- Li<sub>3</sub>Ni<sub>4</sub>O<sub>8</sub> [P-1]: r2SCAN+U ρ 4.79 g/cc, energy relative to the most stable decomposition products 15 meV atom⁻¹
- BiSb<sub>2</sub>S<sub>2</sub> [C2/m]: r2SCAN+D4 ρ 6.18 g/cc, energy relative to the most stable decomposition products 25 meV atom⁻¹
- Os<sub>2</sub>ZrSn [Fm-3m]: r2SCAN ρ 14.45 g/cc, energy relative to the most stable decomposition products 56 meV atom⁻¹, cohesive energy of the solid 6.52 eV atom⁻¹
- PdPbSn [F-43m]: r2SCAN ρ 9.90 g/cc, energy relative to the most stable decomposition products 90 meV atom⁻¹, cohesive energy of the solid 3.64 eV atom⁻¹, DOS(E<sub>F</sub>) 0.42 per eV per atom
- SnSb<sub>2</sub>Te<sub>4</sub> [R-3m]: r2SCAN+rVV10 ρ 6.37 g/cc, energy relative to the most stable decomposition products 1 meV atom⁻¹, cohesive energy of the solid 2.90 eV atom⁻¹; vs observed: density = 6.493 g/cm³ (trigonal, calculated from lattice parameters)
- LaNbO4 [I41/a]: r2SCAN ρ 5.78 g/cc, energy relative to the most stable decomposition products -83 meV atom⁻¹, cohesive energy of the solid 7.05 eV atom⁻¹; vs observed: LaNbO4 (monoclinic, C2/c): density = 5.906 g/cm³ (powder, X-ray density, XRD unit cell)
- Cs2Zn3Al3P6 [R32]: r2SCAN ρ 3.83 g/cc, energy relative to the most stable decomposition products 18 meV atom⁻¹, cohesive energy of the solid 3.22 eV atom⁻¹, DOS(E<sub>F</sub>) 0.29 per eV per atom
- Ta2NbO6 [Immm]: r2SCAN+D4 ρ 7.72 g/cc, energy relative to the most stable decomposition products 26 meV atom⁻¹
- SbAsTeS [P2<sub>1</sub>/m]: r2SCAN+rVV10 ρ 5.35 g/cc, energy relative to the most stable decomposition products 51 meV atom⁻¹, cohesive energy of the solid 2.97 eV atom⁻¹, DOS(E<sub>F</sub>) 0.04 per eV per atom
- Rb2K3PuCl8 [C2/m]: r2SCAN+rVV10 ρ 2.89 g/cc, energy relative to the most stable decomposition products 64 meV atom⁻¹, cohesive energy of the solid 3.66 eV atom⁻¹
- Ga<sub>2</sub>Si<sub>4</sub>O<sub>11</sub> [P1]: r2SCAN+rVV10 ρ 3.19 g/cc, cohesive energy of the solid 6.05 eV atom⁻¹
- ordered Se<sub>2</sub>I<sub>0.5</sub>Br<sub>0.5</sub> [P1]: optB86b-vdW ρ 5.01 g/cc, energy relative to the most stable decomposition products 37 meV atom⁻¹
- SrAlGeH [P3m1]: r2SCAN ρ 4.02 g/cc, energy relative to the most stable decomposition products -60 meV atom⁻¹, cohesive energy of the solid 3.51 eV atom⁻¹
- Ba<sub>4</sub>Cu<sub>3</sub>TeO<sub>12</sub> [C2/m]: r2SCAN ρ 6.55 g/cc, energy relative to the most stable decomposition products 61 meV atom⁻¹, cohesive energy of the solid 4.59 eV atom⁻¹
- Rh<sub>4</sub>SnAs<sub>3</sub> [Imm2]: r2SCAN ρ 9.52 g/cc, energy relative to the most stable decomposition products 49 meV atom⁻¹, cohesive energy of the solid 4.72 eV atom⁻¹, DOS(E<sub>F</sub>) 0.36 per eV per atom
- ErPdSi [Imm2]: PBE ρ 9.01 g/cc, DOS(E<sub>F</sub>) 0.58 per eV per atom